First-principles data

Compound, Symmetry, Case, Functional, Remark, Result
La4YSe5, I4/m, -, DFT (LDA), -, calculated bandgap 0.00 eV
RuSb(010) slab, Pnma, 9.5 Å film, hybrid DFT (HSE06), doubtful: it includes the strain energy of another functional's geometry, γ_surf 1.74 J m-2
MnAu2Zn, -, "(110)-oriented slab, about 9 Å thick, with Pt for the outermost Au", AM05, -, DOS within ~0.2 eV of EF 0.474 states/eV per atom; spin polarisation of the electronic states near the Fermi level -21.24 %; highest spin moment of any atom 4.162 μ_B
Zr4PdAu(110) slab, P4/mmm, 9.3 Å film, r2SCAN+D3(BJ)-ATM, doubtful: it includes the strain energy of another functional's geometry, γ_surf 2.03 J m-2
ordered Cd0.625Hg0.375Te, P-4, "neutral Cd-site vacancy (site 2 of 4), 32-atom cell, from the pure elements", DFT (PBEsol), -, formation energy E_f 2.23 eV
CaMgGe(001) slab, Pnma, 8.3 Å film, DFT (r2SCAN), -, γ_surf 0.88 J m-2
Sc2Hf2Co3, R-3m, -, r2SCAN+rVV10, -, enthalpy of formation -0.20 eV/atom
Ga5AlP3As3, P3m1, "neutral As vacancy (site 2 of 3), 36-atom cell", DSH, doubtful, net magnetic moment of the simulation cell (spin only) 1 μ_B; highest spin moment of any atom 0.123 μ_B
Ba2Au6Ge3, P-62m, -, PET-OMAD-S (machine-learned potential), -, average volume per atom 22.3 Å³/atom
Hf4NiSi, I422, "Au substituting for Ni, 1 in 4", BEEF-vdW, "doubtful: the average over energy may be far from the value at the Fermi level itself, and can even change the other way", DOS within ~0.4 eV of EF 1.053 states/eV per atom
IrCo3Te8, C2/m, "sheet, 1 layer", DFT (r2SCAN), -, DOS within ~0.2 eV of EF 0.489 states/eV per atom
HfZrSi2O8, I-4, -, DFT (PBEsol), -, calculated bandgap 4.34 eV
Sr2AgGeSi2, Fmmm, "neutral Ge on the Si site, 24-atom cell, from the pure elements", hybrid DFT (HSE06), doubtful: it includes the strain energy of another functional's geometry, formation energy E_f -0.13 eV
Zr5Sb4, P63/mcm, "Bi replacing Sb (8-fold site), 1 in 16", DFT (PBEsol), -, substitution energy 1.00 eV
BaH5O3Cl, P4/nmm, "Sr replacing Ba, 1 in 4", rVV10, -, calculated widest gap in the density of states around EF 4.646 eV; calculated energy gap between occupied and unoccupied states 4.646 eV
NbAs2, C2/m, "V substituting for Nb, 1 in 16", HISS+SOC, -, calculated energy gap between occupied and unoccupied states 0.029 eV
La2NiAg, P21/m, -, r2SCAN+SOC, -, DOS within ~0.4 eV of EF 0.830 states/eV per atom
Hf4In2BN(10-10) slab, P-3m1, 14.4 Å film, DFT (PBEsol), -, DOS within ~0.2 eV of EF 0.561 states/eV per atom
LaRhCuZn(11-20) slab, R3m, 4.3 Å film, r2SCAN+SOC, doubtful: it includes the strain energy of another functional's geometry, γ_surf 1.25 J m-2
Hf5Zr2C3N4, Cm, -, DFT (PBEsol), -, DOS within ~0.4 eV of EF 0.240 states/eV per atom
MgIn2As2, P63/mmc, -, DFT (LDA), doubtful: it includes the strain energy of another functional's geometry, enthalpy of formation -0.29 eV/atom
KNO2, P21/c, "(010) surface, 4.8 Å film", HSEsol, doubtful: it includes the strain energy of another functional's geometry, γ_surf 0.20 J m-2
InGaAsSb, P-4m2, "Se replacing As (next to 4 Ga), 1 in 8", SOGGA, doubtful: it includes the strain energy of another functional's geometry, substitution energy -0.13 eV
Ca2PbI6, P-31m, "neutral Ca-site vacancy, 27-atom cell", HSE06+D3(BJ), -, calculated widest gap in the density of states around EF 3.755 eV; calculated energy gap between occupied and unoccupied states 0.000 eV